Calculated properties

Q: What does PET-MAD-S 1.6 (machine-learned potential) give for orthorhombic WNbB [Cmcm] (remark: without LO-TO splitting)?
A: The highest phonon wavenumber at q = 0 (without LO–TO splitting) is 592 cm⁻¹.

Task: estimate the r2SCAN+SOC result for orthorhombic ordered Sn$_{0.75}$Si$_{0.25}$ [Pmma].
Answer: formation enthalpy 0.1 eV per atom

Q: What does PBEsol give for orthorhombic Zn$_3$PbSe$_2$Te$_2$ [Amm2] (in the PbCd$_3$Se$_2$Te$_2$ lattice) (remark: without LO-TO splitting)?
A: The highest phonon wavenumber at q = 0 (without LO–TO splitting) is 166 cm⁻¹.

Q: What does LDA give for trigonal Zr$_3$S$_2$Se$_4$ [P3m1] (remark: doubtful: the gap is so narrow that the bands may be crossed or inverted)?
A: The calculated energy band gap is 0.0 eV.

Task: estimate the r2SCAN result for K2MgTiTe4 [I-42m] (remark: without LO-TO splitting).
Answer: highest phonon wavenumber at q = 0 (without LO–TO splitting) 291 cm⁻¹

Task: estimate the TASK result for CaMgTe2 [R-3m] (-3.6% biaxial strain in the (0001) plane, other dimensions held).
Answer: calculated smallest valence-to-conduction band gap at the same k-point 3.747 eV

Task: estimate the r2SCAN result for rhombohedral CdB$_2$TiO$_6$ [R$\bar{3}$].
Answer: volume per atom 10 Å^3/atom

Q: What does PET-MAD-S 1.6 (machine-learned potential) give for trigonal Cu$_2$Mg$_3$ [P$\bar{3}$m1]?
A: The frequency of the lowest Γ-point optical mode (negative values denote imaginary frequencies) is 116.8 cm⁻¹.

Task: estimate the PBEsol result for orthorhombic ordered KAuSe$_{1.5}$S$_{0.5}$ [Amm2].
Answer: formation enthalpy -0.6 eV per atom

Task: estimate the r2SCAN result for Ga5PAs3Sb [Imm2].
Answer: volume per atom 23 Å^3/atom

Task: estimate the r2SCAN+rVV10 result for tetragonal Ti$_5$Rh$_4$Cu [P4/mmm].
Answer: formation enthalpy -0.6 eV per atom

Q: What does r2SCAN give for wurtzite CdSe [P63mc] (+1.6% biaxial strain in the (11-20) plane, other dimensions held)?
A: The mean nearest-neighbour distance is 2.683 Å, the shortest Cd–neighbor distance in the first coordination shell is 2.683 Å and the longest Cd–neighbour distance in the first coordination sphere is 2.695 Å.

Q: What does r2SCAN give for Pb2ScNbO6 [P4/mmm] (remark: doubtful)?
A: The effective mass of electrons is 0.47 m0.

Q: What does PBEsol give for tetragonal Al$_4$Ti$_2$Ta [I4/mmm]?
A: The C33 is 201.3 GPa, the C44 is 79.44 GPa, the isotropic Poisson ratio (VRH) is 0.248, the v$_L$ (polycrystal) is 6.413 km/s, the polycrystalline transverse sound velocity is 3.710 km/s and the θ$_D$ from elastic constants is 486.7 K.

Task: estimate the HSE06 result for Ag3In2GaS6 [C2/m] (remark: doubtful: it includes the strain energy of another functional's geometry).
Answer: excess enthalpy over a mechanical mixture of R$\bar{3}$m AgGaS$_2$ and R$\bar{3}$m AgInS$_2$ 8.219 meV per atom

Q: What does PBEsol give for orthorhombic La$_2$SSe$_2$ [Immm]?
A: The formation enthalpy is -2.0 eV per atom.

Task: estimate the SevenNet-0 (machine-learned potential) result for HfCu5Al4 [P4/mmm] (remark: doubtful: it relaxed to a cell whose proportions differ from the given one's by over 8%).
Answer: formation enthalpy -0.2 eV per atom

Task: estimate the PBEsol result for SrCoF6 [R-3m] (+2.25% uniaxial strain along [1-100], other dimensions held).
Answer: DOS within ~0.2 eV of E$_F$ 0.790 states/eV per atom, DOS spin polarization near E$_F$ -99.97 % and maximum local spin moment 0.738 Bohr magnetons

Task: estimate the optB88-vdW result for monoclinic ordered Na$_{0.2}$K$_{0.4}$Rb$_{0.4}$F [C2/m].
Answer: calculated smallest valence-to-conduction band gap at the same k-point 5.897 eV

Task: estimate the PBEsol result for hexagonal PbTe [P6$_3$/mmc] (-1.2% (11$\bar{2}$0) biaxial strain).
Answer: calculated energy band gap 0.0 eV
Experiment gives unstrained PbTe (face-centred cubic) a band gap of 0.29 eV.

Task: estimate the r2SCAN+D3(BJ)-ATM result for K3Sc3Se2STe3 [Cm] (remark: doubtful: it includes the strain energy of another functional's geometry).
Answer: excess enthalpy over a mechanical mixture of R3m KScSeTe and R3m KScSTe 0.785 meV per atom

Q: What does MACE-MPA-0 (machine-learned potential) give for triclinic AuIn$_2$AlO$_6$ [P$\bar{1}$]?
A: The volume per atom is 12 Å^3/atom.

Task: estimate the AM05 result for Ti2RuAl3 [P3m1].
Answer: volume per atom 16 Å^3/atom

Q: What does r2SCAN give for NbMoSi4 [P4/mmm]?
A: The ρλ figure of merit for c-axis transport is 55.81 10⁻¹⁶ Ω m².

Task: estimate the HISS+SOC result for InGa6AlN8 [P-42m].
Answer: calculated smallest valence-to-conduction band gap at the same k-point 3.576 eV

Task: estimate the PBEsol result for monoclinic Ga$_2$InAg$_3$O$_6$ [C2/m].
Answer: formation enthalpy -1.2 eV per atom

Q: What does LDA give for hexagonal Al$_3$Ta [P6$_3$/mmc] (remark: doubtful)?
A: The DOS within ~0.2 eV of E$_F$ is 0.433 states/eV per atom.

Q: What does PET-OMAD-S (machine-learned potential) give for cubic BiInY$_6$O$_2$ [Fm$\bar{3}$m] (uniaxial strain ε = +1% along [110])?
A: The volume per atom is 21 Å^3/atom.

Task: estimate the rSCAN result for tetragonal PbCs$_2$Cl$_2$Br$_2$ [I4/mmm] (remark: doubtful: it includes the strain energy of another functional's geometry).
Answer: formation enthalpy -1.8 eV per atom

Q: What does PET-MAD-S 1.6 (machine-learned potential) give for monoclinic ordered Rb$_{0.5}$Cs$_{0.5}$ZnAs$_{0.5}$P$_{0.5}$ [C2/m]?
A: The volume per atom is 28 Å^3/atom.

Task: estimate the HSE06 result for orthorhombic InZnLa$_2$ [Pmm2].
Answer: DOS within ~0.2 eV of E$_F$ 0.887 states/eV per atom and mean Fermi speed 2.839 10⁵ m/s

Task: estimate the PBEsol result for Y2ZrScP2 [Immm] (+1.6% biaxial strain in the (001) plane).
Answer: volume per atom 21 Å^3/atom